Calculated properties

intermetallic Hf<sub>3</sub>Cu<sub>4</sub>Zn<sub>2</sub> [C2/m, No. 12] by r²SCAN => E<sub>f</sub> -0.2 eV atom⁻¹
intermetallic PtCuZn<sub>3</sub> [C2/c, No. 15] by r²SCAN => E<sub>f</sub> -0.3 eV atom⁻¹